DFT results

Q: What does ωB97X-D3(BJ) give for the gas-phase VOCl3 + AlI3 ligand-exchange product complex before dissociation into VOCl2I and AlClI2 (S = 0)?
A: The vanadium–chlorine distance for the bond that the reaction cleaves is 3.68 angstrom, the vanadium-chlorine bond order from Mayer analysis for the bond that the reaction breaks is 0.05, the aluminum–iodine distance for the bond that the reaction cleaves is 4.08 angstrom, the aluminum-iodine bond order from Mayer analysis for the bond that the reaction breaks is 0.00, the V–I separation for the bond created by the reaction is 2.41 angstrom and the MBO(V–I) for the bond formed during the reaction is 1.46.

Q: What does ωB97X-D3(BJ) give for the gas-phase VCl4···Al(C2H5)3 adduct formed prior to ligand exchange to V(C2H5)Cl3 and Al(C2H5)2Cl (total electron spin 1/2)?
A: The vanadium–chlorine distance for the bond that the reaction cleaves is 2.16 angstrom, the vanadium-chlorine bond order from Mayer analysis for the bond that the reaction breaks is 1.04, the aluminum–carbon distance for the bond that the reaction cleaves is 1.97 angstrom, the aluminum-carbon bond order from Mayer analysis for the bond that the reaction breaks is 1.02, the V–C separation for the bond created by the reaction is 3.70 angstrom and the MBO(V–C) for the bond formed during the reaction is 0.02.

Q: What does ωB97X-D3(BJ) give for the gas-phase VCl4 + AlI3 ligand-exchange product complex before dissociation into VCl3I and AlClI2 (total electron spin 1/2)?
A: The vanadium–chlorine distance for the bond that the reaction cleaves is 2.53 angstrom, the vanadium-chlorine bond order from Mayer analysis for the bond that the reaction breaks is 0.51, the aluminum–iodine distance for the bond that the reaction cleaves is 4.30 angstrom, the aluminum-iodine bond order from Mayer analysis for the bond that the reaction breaks is 0.00, the V–I separation for the bond created by the reaction is 2.45 angstrom and the MBO(V–I) for the bond formed during the reaction is 1.43.